Crystal  Symmetry  Method  Result
Ba3NiO4  R-3  r2SCAN+U  mean phonon frequency (Ba) 99 cm-1; mean phonon frequency (Ni) 207 cm-1; mean phonon frequency (O) 298 cm-1
Ag$_{2}$CuTaS$_{4}$ (silver copper tantalum sulfide)  Pmn2$_{1}$, orthorhombic  r²SCAN  mean phonon frequency (Ag) 67 cm-1; mean phonon frequency (Cu) 111 cm-1; mean phonon frequency (Ta) 139 cm-1; mean phonon frequency (S) 260 cm-1
KEuIrH6  F-43m  r²SCAN  mean phonon frequency (K) 158 cm-1; mean phonon frequency (Eu) 80 cm-1; mean phonon frequency (Ir) 114 cm-1; mean phonon frequency (H) 1119 cm-1
silver gallium telluride (AgGaTe$_{2}$)  P$\bar{4}$m2, tetragonal  r2SCAN+rVV10  mean phonon frequency (Ag) 83 cm-1; mean phonon frequency (Ga) 155 cm-1; mean phonon frequency (Te) 111 cm-1
Co3Ga2Ge  Cmmm  r²SCAN  mean phonon frequency (Co) 176 cm-1; mean phonon frequency (Ga) 184 cm-1; mean phonon frequency (Ge) 189 cm-1
Nb$_{4}$Ni$_{2}$C (niobium nickel carbide)  Fd$\bar{3}$m, cubic  r²SCAN  mean phonon frequency (Nb) 182 cm-1; mean phonon frequency (Ni) 183 cm-1; mean phonon frequency (C) 605 cm-1
CuZnF$_{6}$ (copper zinc fluoride)  R$\bar{3}$, rhombohedral  r²SCAN  mean phonon frequency (Cu) 313 cm-1; mean phonon frequency (Zn) 210 cm-1; mean phonon frequency (F) 282 cm-1
TmAsS  Pnma, orthorhombic  r²SCAN  mean phonon frequency (Tm) 106 cm-1; mean phonon frequency (As) 155 cm-1; mean phonon frequency (S) 256 cm-1
CuCoGaO$_{4}$ (copper cobalt gallium oxide)  Imma, orthorhombic  r2SCAN+U  mean phonon frequency (Cu) 261 cm-1; mean phonon frequency (Co) 219 cm-1; mean phonon frequency (Ga) 235 cm-1; mean phonon frequency (O) 459 cm-1
CdSb$_{2}$ (cadmium antimonide)  I4$_{1}$22, tetragonal  r2SCAN+rVV10  mean phonon frequency 103 cm-1; Debye temperature of the mean phonon frequency 198 K; widest phonon gap 0 cm-1; zero point energy 19.2 meV/atom; isochoric specific heat at 298 K 0.205 J/(g K)
Hf2Se3S  Pmn21  r2SCAN+rVV10  mean phonon frequency (Hf) 109 cm-1; mean phonon frequency (Se) 158 cm-1; mean phonon frequency (S) 259 cm-1
Cu$_{2}$InBSe$_{4}$  I$\bar{4}$, tetragonal  r²SCAN  mean phonon frequency (Cu) 114 cm-1; mean phonon frequency (In) 126 cm-1; mean phonon frequency (B) 505 cm-1; mean phonon frequency (Se) 170 cm-1
SrSc(BO$_{3}$)$_{2}$  R$\bar{3}$, rhombohedral  r²SCAN  mean phonon frequency 456 cm-1; Debye temperature of the mean phonon frequency 874 K; widest phonon gap 256 cm-1; zero point energy 84.7 meV/atom; isochoric specific heat at 298 K 0.689 J/(g K)
CaZn7O8  P3m1  r²SCAN  mean phonon frequency (Ca) 248 cm-1; mean phonon frequency (Zn) 182 cm-1; mean phonon frequency (O) 436 cm-1
KIn(CO$_{3}$)$_{2}$  R$\bar{3}$, rhombohedral  r²SCAN  mean phonon frequency (K) 134 cm-1; mean phonon frequency (In) 164 cm-1; mean phonon frequency (C) 1007 cm-1; mean phonon frequency (O) 512 cm-1
benitoite-type BaSi$_{4}$O$_{9}$  -  r²SCAN  mean phonon frequency (Ba) 90 cm-1; mean phonon frequency (Si) 578 cm-1; mean phonon frequency (O) 541 cm-1
Ba$_{4}$Bi$_{2}$O (barium bismuth oxide)  I4mm, tetragonal  r2SCAN+rVV10  mean phonon frequency (Ba) 77 cm-1; mean phonon frequency (Bi) 63 cm-1; mean phonon frequency (O) 246 cm-1
ZnZrF6  R-3  r²SCAN  mean phonon frequency (Zn) 192 cm-1; mean phonon frequency (Zr) 242 cm-1; mean phonon frequency (F) 279 cm-1
NaSbO3  Fd-3m  r²SCAN  mean phonon frequency (Na) 148 cm-1; mean phonon frequency (Sb) 248 cm-1; mean phonon frequency (O) 455 cm-1
kesterite-type Ag$_{2}$ZnGeSe$_{4}$  -  r²SCAN  mean phonon frequency (Ag) 72 cm-1; mean phonon frequency (Zn) 140 cm-1; mean phonon frequency (Ge) 195 cm-1; mean phonon frequency (Se) 150 cm-1
Te$_{2}$SO$_{7}$  Pmn2$_{1}$, orthorhombic  r2SCAN+rVV10  mean phonon frequency (Te) 178 cm-1; mean phonon frequency (S) 665 cm-1; mean phonon frequency (O) 467 cm-1
MgIn$_{2}$HfO$_{6}$ (magnesium indium hafnium oxide)  R3, rhombohedral  r²SCAN  mean phonon frequency (Mg) 306 cm-1; mean phonon frequency (In) 173 cm-1; mean phonon frequency (Hf) 157 cm-1; mean phonon frequency (O) 434 cm-1
Be$_{2}$GeSiP$_{4}$  I$\bar{4}$, tetragonal  r²SCAN  mean phonon frequency (Be) 511 cm-1; mean phonon frequency (Ge) 207 cm-1; mean phonon frequency (Si) 367 cm-1; mean phonon frequency (P) 321 cm-1
Ba$_{4}$B$_{2}$ON$_{4}$  Cmce, orthorhombic  r²SCAN  mean phonon frequency (Ba) 94 cm-1; mean phonon frequency (B) 782 cm-1; mean phonon frequency (O) 283 cm-1; mean phonon frequency (N) 433 cm-1